Calculated properties

Calculations on the (-311) surface of Ge15TcTe8Se8 [P1] with r2SCAN yield a surface energy per unit area of 0.19 J m⁻².

Calculations on the (120) surface of TlAg7Ga8O16 [P1] with r2SCAN yield a surface energy per unit area of 0.95 J m⁻².

With r2SCAN+U, we obtain for the (013) surface of MgFeGaO4 [Imma] a surface energy per unit area of 1.55 J m⁻².

Calculations on V$_{2}$RuGe(101) [No. 40] with r2SCAN yield a surface energy per unit area of 2.26 J m⁻².

Calculations on Heusler Pd$_{2}$HfGa(211) with r2SCAN yield a surface energy per unit area of 1.72 J m⁻².

Calculations on Mg$_{2}$PdGa$_{3}$(111) [No. 8] with r2SCAN yield a surface energy per unit area of 0.85 J m⁻².

Calculations on Ag$_{2}$InBO$_{4}$(110) [No. 82] with r2SCAN yield a surface energy per unit area of 0.86 J m⁻².

With r2SCAN, we obtain for CaCu$_{3}$Ir$_{4}$O$_{12}$(100) [No. 204] a surface energy per unit area of 1.46 J m⁻².

Calculations on MgCd$_{7}$Al$_{8}$Sb$_{8}$Te$_{8}$(321) [No. 1] with r2SCAN yield a surface energy per unit area of 0.43 J m⁻².

With r2SCAN, we obtain for ZnMn$_{2}$S$_{4}$(100) [No. 227] a surface energy per unit area of 0.45 J m⁻².

With r2SCAN+rVV10, we obtain for Ag$_{2}$CdGeS$_{4}$(010) [No. 7] a surface energy per unit area of 0.39 J m⁻².

With r2SCAN, we obtain for the (10-11) surface of TiTa2AlC2 [P63/mmc] a surface energy per unit area of 2.48 J m⁻².

With r2SCAN, we obtain for the (001) surface of GdCoSi [P4/nmm] a surface energy per unit area of 0.69 J m⁻².

With r2SCAN, we obtain for Y$_{2}$Ni$_{2}$Al(112) [No. 71] (NSP calculation) a surface energy per unit area of 1.33 J m⁻².

With r2SCAN, we obtain for Ir(211) a surface energy per unit area of 3.01 J m⁻².

Calculations on I$_{3}$Br(-111) [No. 2] with r2SCAN+rVV10 yield a surface energy per unit area of 0.10 J m⁻².

Calculations on the (10-14) surface of HgCdTe2 [R3m] with r2SCAN+rVV10 yield a surface energy per unit area of 0.34 J m⁻².

Calculations on TaNb$_{6}$Au(210) [No. 200] with r2SCAN yield a surface energy per unit area of 2.44 J m⁻².

Calculations on Ag$_{3}$GeTe$_{4}$(101) [No. 121] with r2SCAN+rVV10 yield a surface energy per unit area of 0.40 J m⁻².

With r2SCAN, we obtain for Ta$_{4}$Nb$_{4}$Ru(332) [No. 139] a surface energy per unit area of 2.82 J m⁻².

With PBEsol, we obtain for MgRu$_{2}$Sb(331) [No. 225] a surface energy per unit area of 1.99 J m⁻².

With r2SCAN, we obtain for the (211) surface of B2 ZrPd [Pm-3m] a surface energy per unit area of 1.52 J m⁻².

Calculations on Sc$_{2}$Hf$_{3}$N$_{4}$(20-3) [No. 12] with r2SCAN yield a surface energy per unit area of 1.61 J m⁻².

With r2SCAN, we obtain for Mg$_{3}$Pt$_{5}$(111) [No. 65] a surface energy per unit area of 1.72 J m⁻².